Simulation summary

Crystal  Symmetry  Case  Functional  Remark  Result
Cu2Ta3  I4/mmm, tetragonal  neutral vacancy on the Ta sublattice (V_Ta) (14-fold site), 25-atom cell  SG4  -  average DOS within approximately ±0.4 eV of the Fermi level 0.611 states/eV per atom
NiAs-type AlP  P63/mmc  (11-20) surface, 7.2 Å film  OFR2  -  work function Φ 5.65 eV
BaNiSi  -  slab model of the (001) surface, about 8 Å thick (on the ordered crystal's own axes), with Pb for the outermost Si  HSE06  doubtful  work function Φ 4.17 eV
Al3Co2Pt  P4/mmm, tetragonal  (110)-oriented surface, 7.9 Å film  HISS  doubtful  work function Φ 4.83 eV
Cs6OTe2  P-3, trigonal  Se atom occupying a Te lattice site (Se_Te), 1 in 6  r²SCAN  -  length of lattice vector a 8.209 Å; lattice constant c 6.562 Å; mean dopant-site bond length (CN = 12) 4.011 Å; relative change in volume per atom -1.607 %
Ge2Mg6Sr  P4/mmm, tetragonal  -  HSE03  -  average DOS within approximately ±0.4 eV of the Fermi level 0.301 states/eV per atom
Al3Mn4Ta  P4/mmm, tetragonal  (110)-oriented surface, 4.2 Å film  r2SCAN+rVV10  -  magnetic moment 1.59 μB per atom
Al3CuNi  -  slab model of the (11-20) surface, about 8 Å thick, with Co for the outermost Al  HSE06  doubtful: the result may owe much to the strain of another method's geometry  average DOS within approximately ±0.2 eV of the Fermi level 0.243 states/eV per atom; spin polarization near EF 7.63 %; largest local magnetic moment (spin contribution) 1.860 μ_B
S2Sb2Te  R3m, rhombohedral  isolated sheet, 1 layer  vdW-DF3-opt2  -  hole effective mass mh* harmonically averaged over directions 0.530 m0
Al2NiO4  Imma, orthorhombic  neutral vacancy on the Al sublattice (V_Al) (6-fold site), 28-atom cell, from the pure elements  r²SCAN  doubtful: two programs disagree under PBEsol  formation enthalpy 9.96 eV
F6Li2Nb  P-31m, trigonal  (11-20)-oriented surface, 9.9 Å film  HSE06  -  work function Φ 4.75 eV
CaSn2Te3  -  slab model of the (001) surface, about 13 Å thick ({110} on the underlying cubic axes), with Se for the outermost Te  optB88-vdW  -  electron affinity 4.48 eV
CdPb3Te4  Cmmm, orthorhombic  -  HSE06  doubtful: so small a gap may close between the k-points  computed band gap Eg 0.05 eV
PdV5  C2/m, monoclinic  (110)-oriented surface, 11.4 Å film  r2SCAN+SOC  -  computed band gap Eg 0.00 eV
HfN2OZr  I4mm, tetragonal  -  PBEsol  doubtful  conduction-band effective mass 0.32 m0
Cu2GeTe3  Cm  -  LDA  -  average DOS within approximately ±0.4 eV of the Fermi level 0.234 states/eV per atom
Be3CdTe6Zn2  P3m1, trigonal  Br atom occupying a Te lattice site (Br_Te) (site 2 of 6), 1 in 24  PET-OMat-S (machine-learned potential)  -  substitution energy E_sub 0.37 eV
AlS5Te3Zn7  P1, triclinic  middle pair  PBEsol  -  length of lattice vector a 7.931 Å; b-axis length 7.928 Å; lattice constant c 13.67 Å; minimum Al–Al separation 4.826 Å
Ir4Ru  I4/m, tetragonal  (100)-oriented surface, 6.0 Å film  r²SCAN  -  mean nearest-neighbour (NN) spacing 2.605 Å; film thickness measured between the outermost atomic centers 5.092 Å; minimum distance between any two atoms 2.579 Å
CsCl-type IrYb  -  (110)-oriented surface, 9.3 Å film  r²SCAN  -  work function Φ 3.51 eV
Al5Cr2Hf  C2/m, monoclinic  neutral antisite Hf on the Al sublattice (Hf_Al) (next to 8 Al and 4 Hf), 32-atom cell, from the pure elements  r2SCAN+SOC  doubtful: it includes the strain energy of another functional's geometry  formation enthalpy 1.13 eV
Fe5Ti4Zr  P4/mmm, tetragonal  neutral vacancy on the Ti sublattice (V_Ti) (site 1 of 2), 40-atom cell  PBEsol  -  average DOS within approximately ±0.4 eV of the Fermi level 0.619 states/eV per atom
Ti4VGa5  P4/mmm  -  r²SCAN  -  computed band gap Eg 0.00 eV
PtPd2Cu  Cmcm  (010) surface, 7.7 Å film  HSE12s  doubtful  average DOS within approximately ±0.2 eV of the Fermi level 0.835 states/eV per atom